Task: estimate the PET-OMat-S (machine-learned potential) result for a neutral In vacancy defect in Ga1 In1 N3 Sc1 (#9) (36 atoms per supercell, pure elements as reference).
Answer: formation energy 5.90 eV

Q: What does rev-vdW-DF2 give for a neutral As vacancy defect (next to 4 As, 4 Nb and 1 Ti) in As2 Nb1 Si2 Ti1 (#99) (24 atoms per supercell, pure elements as reference) (remark: doubtful: it includes the strain energy of another functional's geometry)?
A: The formation energy is 3.04 eV.

Task: estimate the DFT-HSE06 result for neutral interstitial Se in Ca4 Mg1 Se5 (#166) (40 atoms per supercell, pure elements as reference).
Answer: formation energy 1.89 eV

Task: estimate the r²SCAN+rVV10 result for a neutral Mn vacancy defect in Mn1 O4 Ti1 (#66) (36 atoms per supercell, pure elements as reference) (remark: doubtful: it includes the strain energy of another functional's geometry).
Answer: formation energy 9.51 eV

Task: estimate the r²SCAN+rVV10+SOC result for a neutral Pt-on-Mo antisite in Mo2RhPt (P4/mmm) (32-atom cell, from the pure elements).
Answer: formation energy 0.22 eV

Task: estimate the DFT-r2SCAN result for a neutral Co vacancy defect (next to 6 Al and 2 Ti) in Al5 Co6 Ti1 (#65) (36 atoms per supercell, pure elements as reference).
Answer: formation energy 0.96 eV

Task: estimate the r²SCAN+rVV10 result for neutral interstitial Li in In1 Li1 O7 P2 (#4) (44 atoms per supercell, pure elements as reference).
Answer: formation energy -0.31 eV

Q: What does DFT-PBEsol give for a neutral Mn vacancy defect in H2 Mn1 O5 Se1 (#15) (36 atoms per supercell, pure elements as reference) (remark: not the ground state)?
A: The formation energy is 2.37 eV.

Q: What does MACE-MPA-0 (machine-learned potential) give for a neutral Te-on-Pb antisite defect (site 2 of 4) in Cd3 Pb4 S5 Te2 (#1) (28 atoms per supercell, pure elements as reference)?
A: The formation energy is 1.32 eV.

Task: estimate the r²SCAN-L result for a neutral B vacancy defect in B2 Ca1 Nb1 O6 (#148) (40 atoms per supercell, pure elements as reference) (remark: doubtful: it includes the strain energy of another functional's geometry).
Answer: formation energy -0.79 eV

Q: What does r²SCAN+SOC give for a neutral Ag vacancy (site 4 of 5) in Ag12Zn3Ga (P4/mmm) (32-atom cell, from the pure elements) (remark: doubtful: it includes the strain energy of another functional's geometry)?
A: The formation energy is 0.65 eV.

Q: What does r²SCAN+D4 give for a neutral Al vacancy defect (6-fold site) in Ag2 Al7 La3 (#166) (48 atoms per supercell, pure elements as reference)?
A: The formation energy is 2.19 eV.

Q: What does r²SCAN+rVV10 give for a neutral Si vacancy defect (site 2 of 3) in Fe8 Mn3 Si5 (#221) (32 atoms per supercell, pure elements as reference) (remark: doubtful)?
A: The formation energy is 4.57 eV.

Q: What does LAK give for the neutral B interstitial in In1 Ir7 (#225) (supercell size: 32 atoms, chemical potential limit: Ir-rich) (remark: doubtful: it includes the strain energy of another functional's geometry)?
A: The formation energy is 1.29 eV.

Task: estimate the DFT (LDA) result for a neutral S vacancy defect (next to 5 Cd and 1 Sn) in Cd3 S4 Sn1 (#123) (32 atoms per supercell, pure elements as reference) (remark: doubtful: it includes the strain energy of another functional's geometry).
Answer: formation energy 2.61 eV

Q: What does DFT-PBEsol give for a neutral Bi vacancy defect in Bi1 Cu3 S4 (#121) (32 atoms per supercell, pure elements as reference)?
A: The formation energy is 2.47 eV.

Task: estimate the PET-OMAD-S (machine-learned potential) result for a neutral Sc vacancy in ScCuB (Cmcm) (30-atom cell, from the pure elements).
Answer: formation energy 4.23 eV

Task: estimate the DFT-r2SCAN result for a neutral As vacancy (site 2 of 2) in Ga2Al2As3Sb (Cmm2) (32-atom cell, from the pure elements).
Answer: formation energy 3.67 eV

Q: What does DFT-r2SCAN give for a neutral Nb-on-Bi antisite in Ba2BiNbO6 (I4/m) (40-atom cell, from the pure elements)?
A: The formation energy is -2.85 eV.

Q: What does DFT-HSE06 give for a neutral Zr-on-Sn antisite defect (6-fold site) in Cu1 Sn1 Zr1 (#157) (27 atoms per supercell, pure elements as reference) (remark: doubtful: it includes the strain energy of another functional's geometry)?
A: The formation energy is 2.44 eV.

Q: What does DFT-HSE06 give for a neutral V vacancy in VCr3 (P4/mmm) (32-atom cell, V-rich) (remark: doubtful: it includes the strain energy of another functional's geometry)?
A: The formation energy is 4.72 eV.

Q: What does PET-MAD-S 1.6 (machine-learned potential) give for a neutral Sc-on-In antisite defect in Au4 In1 Sc5 (#123) (40 atoms per supercell, pure elements as reference)?
A: The formation energy is 0.77 eV.

Q: What does r²SCAN+SOC give for a neutral Cu-on-Al antisite defect (site 1 of 6) in Al6 Cu1 Ni3 Ru2 (#99) (48 atoms per supercell, pure elements as reference) (remark: doubtful: it includes the strain energy of another functional's geometry)?
A: The formation energy is 2.44 eV.

Task: estimate the rev-vdW-DF2 result for a neutral Pb-on-Cd antisite (site 4 of 5) in PbCd5S3Te3 (Cm) (36-atom cell, from the pure elements) (remark: doubtful: it includes the strain energy of another functional's geometry).
Answer: formation energy 0.65 eV

Q: What does r²SCAN+rVV10 give for a neutral Au vacancy in Nb7Au (P4/mmm) (32-atom cell, Au-rich)?
A: The formation energy is 3.20 eV.

Q: What does DFT-HSE06 give for a neutral Pt-on-Hf antisite defect in Hf1 Ni1 Pt1 Zn1 (#216) (32 atoms per supercell, pure elements as reference) (remark: doubtful: it includes the strain energy of another functional's geometry)?
A: The formation energy is 1.53 eV.

Q: What does PET-OMat-S (machine-learned potential) give for a neutral Nb vacancy defect (site 4 of 5) in C2 N4 Nb5 W1 (#156) (48 atoms per supercell, pure elements as reference)?
A: The formation energy is 4.72 eV.

Q: What does r²SCAN+SOC give for a neutral Ar interstitial in YRhAu2 (P4/mmm) (32-atom cell, from the pure elements) (remark: doubtful: it includes the strain energy of another functional's geometry)?
A: The formation energy is 6.36 eV.

Q: What does PET-OMAD-S (machine-learned potential) give for a neutral N vacancy (site 1 of 5) in Ga8N7P (Cm) (32-atom cell, from the pure elements)?
A: The formation energy is 2.36 eV.

Task: estimate the DFT-r2SCAN result for a neutral Ga-on-Nb antisite defect in Al3 Ga3 Nb2 (#115) (32 atoms per supercell, pure elements as reference).
Answer: formation energy 3.57 eV

Task: estimate the PET-OMat-S (machine-learned potential) result for a neutral Pt vacancy defect (next to 2 Fe, 6 Ni and 4 Pt) in Fe1 Ni5 Pt6 (#65) (36 atoms per supercell, pure elements as reference).
Answer: formation energy 1.65 eV

Task: estimate the PET-OMat-S (machine-learned potential) result for a neutral Mg vacancy defect (next to 10 Mg and 2 Ni) in Mg14 Ni1 Sn1 (#187) (32 atoms per supercell, pure elements as reference).
Answer: formation energy 0.49 eV